First-principles data

At the GGA-PBEsol level, a neutral H interstitial in BeHg3S4 (space group Cm) (32-atom cell, from the pure elements) shows a defect formation enthalpy ΔH$_f$ of 0.9 eV. According to r2SCAN+D3(BJ), a neutral Ga antisite on the P site ($\mathrm{Ga_{P}}$) in Ga$_4$PAsSb$_2$ (space group #25) (32-atom supercell, elemental reference states) has a defect formation enthalpy ΔH$_f$ of 1.6 eV. At the r2SCAN+SOC level, a neutral Ga vacancy (9-fold site) in YPd6Ga4 (space group P-6m2) (33-atom cell, from the pure elements) (remark: doubtful: it includes the strain energy of another functional's geometry) shows a defect formation enthalpy ΔH$_f$ of 2.1 eV. According to rMS-RPBEl, a neutral B vacancy defect ($\mathrm{Vac_{B}}$) in MgB$_2$C$_2$ (space group #58) (60-atom supercell, elemental reference states) (remark: doubtful: it includes the strain energy of another functional's geometry) has a defect formation enthalpy ΔH$_f$ of 4.7 eV. At the SevenNet-0 (machine-learned potential) level, the neutral Se self-interstitial ($\mathrm{Se_{i}}$) in Pt$_3$TeS$_2$Se$_3$ (space group #156) (36-atom supercell, elemental reference states) (remark: doubtful: it includes the strain energy of another functional's geometry) shows a defect formation enthalpy ΔH$_f$ of 2.0 eV. At the GGA-PBEsol level, a neutral Ge vacancy defect ($\mathrm{Vac_{Ge}}$) in Ti$_2$Pd$_9$Ge (space group #123) (48-atom supercell, elemental reference states) shows a defect formation enthalpy ΔH$_f$ of 2.4 eV. According to r2SCAN+SOC, a neutral Ag vacancy defect ($\mathrm{Vac_{Ag}}$) (next to 8 Ag, 3 Mg and 1 Y) in MgYAg$_6$ (space group #12) (32-atom supercell, elemental reference states) (remark: doubtful: it includes the strain energy of another functional's geometry) has a defect formation enthalpy ΔH$_f$ of 0.8 eV. At the r²SCAN level, a neutral Si antisite on the Sn site ($\mathrm{Si_{Sn}}$) (site 1 of 3) in ordered Sn$_{0.375}$Si$_{0.625}$ (space group #25) (supercell of 32 atoms, under silicon-rich conditions) shows a defect formation enthalpy ΔH$_f$ of 0.3 eV. According to OFR2, a neutral Ga antisite on the Al site ($\mathrm{Ga_{Al}}$) in BaGaAl (space group #129) (24-atom supercell, elemental reference states) (remark: doubtful: it includes the strain energy of another functional's geometry) has a defect formation enthalpy ΔH$_f$ of -0.1 eV. According to GGA-PBEsol, a neutral Ni vacancy (next to 5 Cu and 3 Ni) in Sc2Ni5Cu5 (space group Pmmm) (24-atom cell, from the pure elements) has a defect formation enthalpy ΔH$_f$ of 1.4 eV. According to HSE, a neutral Ga antisite on the Cu site ($\mathrm{Ga_{Cu}}$) in TaRhCuGa (space group #216) (32-atom supercell, elemental reference states) (remark: doubtful: it includes the strain energy of another functional's geometry) has a defect formation enthalpy ΔH$_f$ of 0.7 eV. According to GGA-PBEsol, a neutral Bi vacancy defect ($\mathrm{Vac_{Bi}}$) (site 1 of 2) in CaBiO$_3$ (space group #15) (40-atom supercell, elemental reference states) has a defect formation enthalpy ΔH$_f$ of 5.3 eV. At the MACE-MPA-0 (machine-learned potential) level, a neutral Zr antisite on the Hf site ($\mathrm{Zr_{Hf}}$) in ordered Hf$_{0.5}$Zr$_{0.5}$O$_2$ (space group #109) (24-atom supercell, elemental reference states) shows a defect formation enthalpy ΔH$_f$ of 0.6 eV. According to r²SCAN, a neutral B vacancy defect ($\mathrm{Vac_{B}}$) in Ba$_2$Ir$_2$BGe$_2$ (space group #12) (28-atom supercell, elemental reference states) has a defect formation enthalpy ΔH$_f$ of 1.7 eV. According to GGA-PBEsol, a neutral Al vacancy defect ($\mathrm{Vac_{Al}}$) in HfPtAl (space group #190) (36-atom supercell, elemental reference states) has a defect formation enthalpy ΔH$_f$ of 2.8 eV. At the HSE level, a neutral Sn antisite on the Si site ($\mathrm{Sn_{Si}}$) (site 5 of 7) in SnGe$_4$Si$_7$ (space group #156) (36-atom supercell, elemental reference states) (remark: doubtful: it includes the strain energy of another functional's geometry) shows a defect formation enthalpy ΔH$_f$ of 0.2 eV. According to HSE, a neutral Ir vacancy defect ($\mathrm{Vac_{Ir}}$) (site 1 of 3) in ordered IrGa$_{0.2}$Al$_{0.8}$ (space group #123) (40-atom supercell, elemental reference states) (remark: doubtful: it includes the strain energy of another functional's geometry) has a defect formation enthalpy ΔH$_f$ of 1.7 eV. According to r²SCAN, a neutral Nb antisite on the Ta site ($\mathrm{Nb_{Ta}}$) in Ti$_2$TaNbC$_4$ (space group #47) (32-atom supercell, elemental reference states) has a defect formation enthalpy ΔH$_f$ of 0.3 eV. According to r²SCAN, a neutral Al antisite on the Cu site ($\mathrm{Al_{Cu}}$) in CrCuAl (space group #129) (24-atom supercell, elemental reference states) has a defect formation enthalpy ΔH$_f$ of 0.3 eV. At the r²SCAN level, a neutral Hf vacancy defect ($\mathrm{Vac_{Hf}}$) in Co$_6$Hf$_2$ZrSi$_6$ (space group #12) (30-atom supercell, elemental reference states) shows a defect formation enthalpy ΔH$_f$ of 4.1 eV. According to SevenNet-0 (machine-learned potential), a neutral Mg vacancy defect ($\mathrm{Vac_{Mg}}$) in Ca$_5$Mg (space group #123) (supercell of 24 atoms, under calcium-rich conditions) has a defect formation enthalpy ΔH$_f$ of 0.3 eV. At the GGA-PBEsol level, a neutral Pb vacancy (site 5 of 5) in Pb5SnS5Se (space group Pm) (24-atom cell, from the pure elements) shows a defect formation enthalpy ΔH$_f$ of 2.0 eV. At the SG4 level, a neutral He interstitial defect ($\mathrm{He_{i}}$) in LaGe$_3$ (space group #166) (supercell of 48 atoms, under germanium-rich conditions) (remark: doubtful: it includes the strain energy of another functional's geometry) shows a defect formation enthalpy ΔH$_f$ of 2.2 eV. At the SOGGA level, a neutral O interstitial in La2Ir4CuSi3 (space group P-4m2) (30-atom cell, from the pure elements) (remark: doubtful: it includes the strain energy of another functional's geometry) shows a defect formation enthalpy ΔH$_f$ of -2.2 eV. According to r2SCAN-L, a neutral Sc vacancy defect ($\mathrm{Vac_{Sc}}$) (site 2 of 2) in Sc$_2$GaAl$_2$N$_5$ (space group #160) (40-atom supercell, elemental reference states) (remark: doubtful: it includes the strain energy of another functional's geometry) has a defect formation enthalpy ΔH$_f$ of 8.4 eV. According to r²SCAN, a neutral S vacancy defect ($\mathrm{Vac_{S}}$) (next to 2 Mo and 1 W) in a sheet of NbW$_2$Mo$_2$S$_{10}$ (30-atom supercell, elemental reference states) (remark: doubtful: it includes the strain energy of another functional's geometry) has a defect formation enthalpy ΔH$_f$ of 2.8 eV. At the PET-OMat-S+D3(BJ) (machine-learned potential) level, a neutral Se antisite on the S site ($\mathrm{Se_{S}}$) (site 5 of 6) in HgZn$_3$S$_3$Se (space group #160) (48-atom supercell, elemental reference states) shows a defect formation enthalpy ΔH$_f$ of 0.4 eV. According to SOGGA, a neutral H interstitial defect ($\mathrm{H_{i}}$) in Mn$_2$Au$_9$Ag (space group #123) (24-atom supercell, elemental reference states) (remark: not the ground state; doubtful: it includes the strain energy of another functional's geometry) has a defect formation enthalpy ΔH$_f$ of 0.5 eV. At the GGA-PBEsol level, a neutral Al antisite on the Sc site ($\mathrm{Al_{Sc}}$) (next to 8 Sc and 4 Sn) in Sc$_6$AlSn (space group #123) (32-atom supercell, elemental reference states) shows a defect formation enthalpy ΔH$_f$ of -0.3 eV. At the vdW-DF-C09 level, the neutral Mo self-interstitial ($\mathrm{Mo_{i}}$) in MoPd$_{12}$ (space group #204) (supercell of 26 atoms, under palladium-rich conditions) (remark: doubtful: it includes the strain energy of another functional's geometry) shows a defect formation enthalpy ΔH$_f$ of 1.6 eV. At the GGA-PBEsol level, a neutral Hf vacancy in Hf2Fe3Sn (space group P63/mmc) (36-atom cell, from the pure elements) shows a defect formation enthalpy ΔH$_f$ of 3.2 eV. At the GGA-PBEsol level, a neutral Ti-on-Nb antisite in K3TiNb2O9 (space group P-3m1) (30-atom cell, from the pure elements) shows a defect formation enthalpy ΔH$_f$ of 1.4 eV.